{"formula": "TiN(111), with a full layer of O in the places of the next N, and H on one O in three", "case": "Mo atom (bonded to H and 5 Cl, and to Ti of the surface) of intact adsorbed MoCl5, coverage 1.08 per nm²", "xc": "r²SCAN on r²SCAN+rVV10 geometries", "remark": "an idealized termination; may be in another magnetic state; a bond of the surface opens", "ground-state QTAIM charge of Mo [e]": 1.79, "Bader charge on Mo in the core-hole state, including the charge of the hole [e]": 1.49, "ground-state μ_spin(Mo) [Bohr magnetons]": 0.04, "local spin magnetic moment on Mo in the core-hole state [Bohr magnetons]": 2.26, "Bader electron gain ΔN of the adsorbate in response to core ionization (overestimates the transferred charge)": 1.04}
{"formula": "P42/nmc-phase ZrO₂ with 6.25% La and 3.12% Ce cation substitution, compensated by vacancies on 1.56% of the O sites", "case": "σ = 0, single SQS configuration, Zr₂₉La₂CeO₆₃", "xc": "r²SCAN+rVV10", "density [g/cc]": 6.141, "effective frequency of the polar lattice vibrations [cm⁻¹]": 220}
{"formula": "individual iridium atom adsorbed on the (110) surface of molybdenum under an equibiaxial compressive strain of 3%", "xc": "RPBE", "remark": "not checked against measurements", "hopping diffusion barrier E_hop along the lowest-barrier direction [eV]": 0.766}
{"formula": "La-substituted polar orthorhombic Hf₀.₅Zr₀.₅O₂ with La on 6.25% of cation sites and 1.56% of the O sites vacant to compensate it", "case": "(111) thin film, in-plane biaxial strain 0%, one Hf₁₅Zr₁₅La₂O₆₃ quasirandom supercell, homogeneous ferroelectric switching along the polar/spacer layer-exchange path", "xc": "r²SCAN+rVV10", "remark": "not checked against measurements", "relative energy of the reversed state (initial state = 0, dopants not redistributed) [meV per formula unit]": 29.6, "½ΔP on switching, c-axis component [μC/cm2]": 46.5, "out-of-plane spontaneous polarization [μC/cm2]": 27.0}
{"formula": "CF₂ adsorbed on α-cristobalite SiO₂(101) with 4.9 F per nm²", "case": "molecularly adsorbed at 0.61 per nm²", "xc": "r²SCAN+rVV10", "remark": "at best metastable, as a reacted form is lower in r2SCAN+rVV10", "Bader charge on the adsorbate (net, positive for electron loss) [e]": 0.02, "adsorbate-induced shift of the vacuum level [eV]": -0.14}
{"formula": "gas-phase ligand exchange Pt(CH3)3Cp + AlH3 → PtH(CH3)3 + AlH2Cp", "xc": "r²SCAN-D4//ωB97X-D3(BJ)", "remark": "not checked against measurements; one step's saddle wasn't found in DFT", "relative enthalpy ΔH of the singlet TS in step 1 of 2 at 298 K (separated reactants as zero) [kJ/mol]": -8.0}
{"formula": "isolated Ir adatom on one pseudomorphic Ir layer grown on Rh(111)", "xc": "transition-state theory on PBEsol", "remark": "not checked against measurements; the added element's arrangement is assumed", "Γ_hop per path in the easiest direction at 25 °C [s⁻¹]": 2.2e+06, "Γ_hop per path in the easiest direction at 100 °C [s⁻¹]": 3.6e+07, "Γ_hop per path in the easiest direction at 250 °C [s⁻¹]": 8.7e+08, "Γ_hop per path in the easiest direction at 400 °C [s⁻¹]": 5.1e+09}
{"formula": "SiH2Cl adsorbed on Ni/Si-terminated NiSi(010) (axes b < a < c)", "xc": "r²SCAN+rVV10//rev-vdW-DF2", "remark": "the same calculation in rev-vdW-DF2 missed its lab check; some starts fell apart, so it may be short-lived", "formation energy w.r.t. SiH₄(g) + HCl(g) + H₂(g) [eV]": -1.96}
{"formula": "iridium", "sg": "Fm3̄m", "case": "I bound to a monovacancy, equilibrated vacancies, P_HI = P_H₂ = 1 bar, provided no compound phase forms", "xc": "DFT-r2SCAN", "remark": "not checked against measurements", "base-10 logarithm of the solid solubility of iodine at 100 °C in atoms per matrix atom": -71.9, "base-10 logarithm of the solid solubility of iodine at 400 °C in atoms per matrix atom": -42.0, "base-10 logarithm of the solid solubility of iodine at 800 °C in atoms per matrix atom": -28.0}
{"formula": "amorphous oxide with a metal composition of In:Ga:Zn = 1:1:2", "case": "O atom (bonded to 2 In, 1 Ga and 1 Zn; 3.72 Å from the defect) at interstitial H (charge -1; as a hydroxyl; nearest metals Ga at 2.3 Å, Zn at 2.4 Å, Zn at 2.5 Å, Ga at 2.6 Å and In at 2.8 Å)", "xc": "HSE06 on r²SCAN geometries", "remark": "such values missed their lab check; a learned potential made the glass; metals trap two of the electrons, and in HSE06 such forms are almost never as stable as charge +1; includes a lasting rearrangement of the glass", "¹⁷O quadrupolar coupling constant C_Q [MHz]": -2.87}
{"formula": "bare RuAl(110) surface", "case": "surface Ru atom (bonded to 6 Al and 4 Ru, and to Ta and Cl of the adsorbate; 0.1 Å above the adsorbate-free surface's top heavy atom; one of 2 alike) beside reacted TaCl5 (split into Cl4Ta (on Al and Ru) and Cl (on Al and Ru)), at a coverage of 1.00/nm²", "xc": "PBEsol ΔSCF on r²SCAN+rVV10 geometries", "remark": "its lab check passed, but had no case like this; other products may be lower", "Ru 3d5/2 chemical shift referenced to the substrate's own Ru 3d5/2 line [eV]": 0.50}
{"formula": "P at the Σ11 (113)[1-10] symmetric tilt grain boundary in fcc Cu", "case": "one solute atom per 0.85 nm²", "xc": "DFT-PBEsol", "remark": "only its sign in r2SCAN was checked against measurements", "Rice-Wang embrittlement energy per solute atom, signed negative for embrittlers and positive for cohesion enhancers, solute at its lowest-energy site on either fracture surface [eV]": -1.00}
{"formula": "amorphous In-Ga-Zn oxide (In:Ga:Zn = 2:2:1)", "case": "O atom (bonded to 4 In at 2.11 to 2.28 Å), defect-free, quenched sample 2", "xc": "HSE06 on r²SCAN geometries", "remark": "such values missed their lab check; a learned potential made the glass", "¹⁷O quadrupolar coupling constant C_Q [MHz]": 1.91}
{"formula": "amorphous gallium-zinc oxide (1:2 Ga:Zn)", "case": "O atom (bonded to 3 Zn; 2.69 Å from the defect) at an O vacancy holding one H (charge +1; as H on metal; the missing O was bonded to 1 Ga and 3 Zn; nearest metals Ga at 1.8 Å, Zn at 1.9 Å, Zn at 2.4 Å, Zn at 3.0 Å and Zn at 3.2 Å)", "xc": "LAK on r²SCAN geometries", "remark": "such values missed their lab check; a learned potential made the glass", "¹⁷O quadrupolar coupling constant C_Q [MHz]": 4.66}
{"formula": "a stack of pseudomorphic In0.5Al0.5As on In0.5Ga0.5As(001)", "case": "interface 2", "xc": "DFT-r2SCAN", "remark": "the alloy is an ordered stand-in; the same calculation in HSE06 missed its lab check", "valence band offset (VBM of In0.5Ga0.5As less that of In0.5Al0.5As) [eV]": 0.22}
{"formula": "hydrogenated amorphous SiC with 42 atomic percent hydrogen (simulated as Si₄₀C₄₄H₆₀)", "case": "one N2 molecule", "xc": "r²SCAN on r²SCAN+rVV10 geometries", "remark": "not checked against measurements; the glass is a bond-switching model; in some cells the top is approximate, as no saddle converged", "permeation energy barrier ΔE_perm (top of the easiest pathway through the glass, with the free gas as zero), median value for 5 cells [eV]": 2.23, "activation energy for diffusion, from the most stable site to the top of the easiest path through the glass (median of 5 cells) [eV]": 1.86}
{"formula": "an extra Al atom in amorphous SrTiO3", "case": "charge +3, Fermi level at mid-gap, mean over cells' lowest sites", "xc": "PBEsol on r²SCAN geometries", "remark": "not checked against measurements; a learned potential made the glass", "E_sol (ref. bulk Al) [eV]": -3.84, "solution energy relative to an isolated Al atom [eV]": -7.64}
{"formula": "amorphous oxide with a metal composition of In:Ga:Zn = 3:1:2", "case": "O atom (bonded to 3 In and 1 Ga; 3.95 Å from the defect) at an O vacancy holding one H (charge -1; as H on metal; the missing O was bonded to 2 In and 2 Zn; nearest metals In at 1.3 Å, In at 1.7 Å, In at 2.8 Å, Zn at 3.8 Å and Ga at 3.8 Å)", "xc": "HSE06 on r²SCAN geometries", "remark": "such values missed their lab check; a learned potential made the glass; metals trap two of the electrons, and in HSE06 such forms are almost never as stable as charge +1", "¹⁷O quadrupolar coupling constant C_Q [MHz]": -1.99}
{"formula": "O impurity at the Σ9 (114)[11̄0] symmetric tilt grain boundary in body-centered cubic W", "case": "solute concentration at the boundary of 1 atom/0.85 nm²", "xc": "DFT-r2SCAN", "remark": "only its sign was checked against measurements", "Rice-Wang embrittlement energy per solute atom, signed negative for embrittlers and positive for cohesion enhancers, solute at its lowest-energy site on either fracture surface [eV]": -2.04, "change in the Griffith work of interfacial separation due to the solute (most stable site on either fracture surface) [J m-2]": -0.38}
{"formula": "gaseous CoI2", "case": "10 Pa in 100 Pa of N2", "xc": "unimolecular rate theory on CCSD(T)//PBE0-D3(BJ)", "remark": "the same calculation in ωB97M-V missed its lab check on main-group rates; spin-orbit coupling is treated only roughly; a large T1 diagnostic", "log10 of the upper limit to the total single-step unimolecular decomposition rate in s⁻¹ at 100 °C": -30.2, "log10 of the upper limit to the total single-step unimolecular decomposition rate in s⁻¹ at 200 °C": -21.6, "log10 of the upper limit to the total single-step unimolecular decomposition rate in s⁻¹ at 300 °C": -16.1, "log10 of the upper limit to the total single-step unimolecular decomposition rate in s⁻¹ at 400 °C": -12.2}
{"formula": "the gas-phase dissociative electron attachment e⁻ + TeHF → TeF⁻ + H", "xc": "CCSD(T)//ωB97X-D3(BJ)", "remark": "not checked against measurements", "thermodynamic threshold energy at 0 K [eV]": 0.50}
{"formula": "gaseous TaF3(OH)⁻", "case": "singlet, anion of: trifluoro(hydroxo)tantalum", "xc": "ωB97X-D3(BJ)", "ZPE [eV]": 0.499, "lowest harmonic frequency [cm⁻¹]": 88, "highest vibrational frequency in the harmonic approximation [cm⁻¹]": 3944}
{"formula": "cobalt metal", "sg": "P6₃/mmc", "case": "unsupported 0.43-nm-thick nanosheet with (101̄0) faces, made, 4 atomic layers, Co termination top and bottom, bulk-truncated d_12 = 0.71 Å", "xc": "RPBE on rescaled PBEsol geometries", "Fermi-level DOS per atom [states/(eV atom)]": 1.20}
{"formula": "vacancy-compensated Zn-doped Hf₀.₅Zr₀.₅O₂ (monoclinic, P21/c) with 9.38% Zn on cation sites and 4.69% vacancies on O sites", "case": "σ = 0, single SQS configuration, Zr₁₅Hf₁₄Zn₃O₆₁", "xc": "DFT-HSE06", "remark": "not checked against measurements", "computed electronic band gap (counting any defect levels) [eV]": 5.3}
{"formula": "InGaZnO4", "sg": "P2/m", "case": "Hf on In's site next to a vacancy of Ga, Ga and Zn ordered in rows, charge -1, spin 1/2, on the In site with 6 O at a mean 2.19 Å, about C1 symmetry", "xc": "PBEsol on HSE06 geometries", "sum of Ga atomic spin populations [electrons]": -0.01, "sum of Hf atomic spin populations [electrons]": 0.00, "sum of In atomic spin populations [electrons]": 0.00, "sum of O atomic spin populations [electrons]": 0.93, "sum of Zn atomic spin populations [electrons]": 0.07}
{"formula": "SiHCl(ads) on CoSi₂(111) with Si termination", "xc": "RPBE//rev-vdW-DF2", "remark": "the same calculation in rev-vdW-DF2 missed its lab check; some starts fell apart, so it may be short-lived", "formation energy w.r.t. SiH₄(g) + HCl(g) + H₂(g) [eV]": -1.17}
{"formula": "AlN(101̄0) with NH₂ on every surface Al and H on every surface N, one per atom", "case": "reaction N-AlCl2* + H → N-AlCl* + HCl (ligand's removal by a hydrogen atom; following N-H* + AlCl3 → N-AlCl2* + HCl; the grafted Al is bonded to one N and two NH2 of the surface), 0.93 nm² simulation cell", "xc": "r²SCAN+rVV10", "remark": "not checked against measurements", "E_ads before reaction (negative = bound) [eV]": -0.15, "energy of reaction between isolated reactants and isolated products [eV]": 0.85, "energy of the adsorbed products relative to the separated reactants, before desorption [eV]": 0.67, "energy of desorption of the gaseous product [eV]": 0.17}
{"formula": "initially clean Ni(111) after adsorption of 9.6 H atoms per nm²", "case": "reaction H(g) → H(surface), in-plane supercell area: 0.62 nm2", "xc": "RPBE//r²SCAN+rVV10", "remark": "r2SCAN+rVV10 missed its lab check; its electronic state is in doubt", "integral reaction energy at this coverage, averaged from zero coverage [eV]": -2.68}
{"formula": "AlH(CH₃)F(ads) → AlHF(ads) + CH₃(ads) on mixed-terminated (Al/Ir) IrAl(110)", "xc": "harmonic transition-state theory on rev-vdW-DF2", "remark": "this method missed its lab check on barriers", "log10 of the reactive sticking coefficient at 300 °C": 0.0}
{"formula": "diamond cubic Si", "sg": "Fd-3m", "case": "Zn on Si's site next to interstitial Cu, charge +1, spin 1, about C3v symmetry, nucleus: Cu with 1 Zn at 2.34 Å and 6 Si at 2.55 to 2.58 Å, part of the defect, 2.58 Å from the atom with the most spin", "xc": "DD-PBE0 on HSE06 geometries", "remark": "transition-metal guests' couplings missed their lab check; the ground state is unsure; probably depends on the cell's size; the orbital term is left out, and may be large", "⁶³Cu anisotropic hyperfine constant b (A∥ = a + 2b) [MHz]": 3.53}
{"formula": "amorphous HfO₂ film surface with an areal OH density of 6.7/nm²", "case": "reaction [C4H9S]* + Ru(EtCp)2 → EtCp* + [C4H9S]Ru(EtCp) (Ru(EtCp)2 = bis(ethylcyclopentadienyl)ruthenium) at a full inhibitor layer of butanethiol (bound by BuSH + OH* → C4H9S* + H2O; 3.3 per nm²), less one molecule per cell,, 1.19 nm² periodic slab model", "xc": "ωB97M-V//r²SCAN+rVV10", "remark": "not checked against measurements; one patch of a glass that a learned potential made; the separated products may be too high", "ΔE, separated reactants → separated products [eV]": 3.25}
{"formula": "gaseous AsOBr", "case": "name: bromooxoarsenic", "xc": "ωB97M-V without VV10//ωB97X-D3(BJ)", "molecular dipole moment [D]": 2.77}